Computed values

the La vacancy on Si-terminated ThSi2-type LaSi2(112), ideal cut, lowest-energy termination / GGA-PBEsol (remark: not checked against measurements; this ideal face wouldn't be stable in equilibrium) / effective formation energy (against the bulk, stoichiometric crystal at 300 °C): 0.48 eV
amorphous Al2O3 surface with an OH density of 7.2 nm⁻², reaction Mo(CO)6 → Mo(CO)5* + CO at a full inhibitor layer of 1-octanethiol (bound by OctSH + OH* → C8H17S* + H2O; 4.5 per nm²), 1.11 nm² cell / ωB97M-V//r2SCAN+rVV10 (remark: not checked against measurements; from a constrained structure, not a true saddle; one patch of a glass that a learned potential made; the slab has a lower form) / transition-state energy (relative to the separated reactants): 4.09 eV / activation barrier (from the adsorbed state): 4.61 eV
gaseous BBr3(NCMe), name: (acetonitrile)tribromoboron / ωB97M-V//ωB97X-D3(BJ) / change in the cation's energy on relaxing from the neutral's geometry: -0.45 eV / change in the anion's energy on relaxing from the neutral's geometry: -1.40 eV
the gas-phase dissociative ionization e⁻ + TeH(NEtMe) → TeH⁺ + NEtMe + 2 e⁻ / CCSD(T)//ωB97X-D3(BJ) (remark: not checked against measurements) / thermochemical threshold energy at 0 K: 10.69 eV
single ruthenium adatom at a B step with a triangular microfacet on Ru(0001), with Ti in every third edge site / transition-state theory on PBEsol (remark: the same calculation in r2SCAN+rVV10 missed its lab check on barriers; the adatom is metastable, as it's lower once it enters or rearranges the surface; functionals disagree on its spin; the added element's arrangement is assumed) / rate per path of descending the step by a hop (25 °C): 3.4e-07 s⁻¹ / rate per path of descending the step by a hop (100 °C): 0.0021 s⁻¹ / rate per path of descending the step by a hop (250 °C): 44 s⁻¹ / rate per path of descending the step by a hop (400 °C): 11000 s⁻¹
Si2H6(ads) → SiH3SiH2(ads) + H(ads) on TiSi2(111) (C54 phase, Si termination, Cl precoverage 10.3 nm⁻²), 1.36 nm² cell / optB88-vdW//rev-vdW-DF2 (remark: not checked against measurements; the surface itself rearranges; the layer rearranges into a lower form than its reference; an adsorbed state may be short-lived; it may split as it lands; the layer rearranges into a higher form than its reference, and a lower one may exist; the layer has a lower arrangement that the search missed; may include a further rebuilding of the surface) / reaction energy (each species adsorbed separately): -0.28 eV
gas-phase reaction Co(acac)2 → Co(acac)(CH3) + CH3C(O)CHCO, acac: acetylacetonate / ωB97M(2)//PBE0-D3(BJ) (remark: not checked against measurements) / reaction enthalpy at 298 K: 305.1 kJ/mol
Cu at the Σ5 (310)[001] symmetric tilt grain boundary in fcc Ir, one solute atom per 0.94 nm² / r²SCAN (remark: this method missed its lab check) / segregation energy from a substitutional site in bulk Ir (negative if bound) (most stable site): -0.23 eV
free-standing (001) slab of tetragonal (P42/nmc) ZrO2 with 12 cation layers, indexed on a 3.6 × 3.6 × 5.2 Å cell, bare / r2SCAN+rVV10 (remark: not checked against measurements) / surface energy (mean of both faces): 1.65 J/m² / energy relative to the bulk monoclinic (P21/c) phase: 282.7 meV per cation / energy of the crystal that it was cut from relative to the bulk monoclinic (P21/c) phase: 60.9 meV per cation / magnitude of the difference between its faces' vacuum levels: 0.00 eV
gas-phase dissociation AlPhCl2⁻ → AlCl2⁻ + Ph / ωB97M-V//ωB97X-D3(BJ) (remark: not checked against measurements) / dissociation energy at 0 K: 2.53 eV
amorphous InGaZnO4 generated with a cooling rate of 270 K/ps, O atom (bonded to 3 In and 1 Ga; 2.92 Å from the defect) at an O vacancy holding two H (charge 0; as two H on metals; the missing O was bonded to 2 In, 1 Ga and 1 Zn; nearest metals Ga at 1.8 Å, In at 2.2 Å, In at 2.3 Å, Zn at 2.3 Å and In at 3.6 Å) / r²SCAN (remark: not checked against measurements; a learned potential made the glass; with the core hole its sign may differ) / initial-state O 1s binding-energy shift (relative to its element's mean in the defect-free film): 0.01 eV / initial-state O 1s binding-energy shift (relative to the same atom without the defect): 0.05 eV
wurtzite Al0.67Sc0.33N with Mg on 18.8% of the cation sites and compensating vacancies on 6.25% of the N sites, stress-free, one quasi-random Al23Sc16Mg9N45 cell / r²SCAN / longitudinal sound speed along c at open circuit: 7.60 km/s